Calculated properties

Formula & Symmetry & Case & Functional & Result \\
\hline
VSeTe & P3m1 & - & rVV10 & min. optical phonon freq. at Γ (imag. as negative) 103.2 cm⁻¹ \\
tetragonal LiNi$_{2}$P$_{2}$ & I4/mmm & under biaxial strain of +4.5% in the (001) plane & SG4 & calculated VBM–CBM gap 0.00 eV \\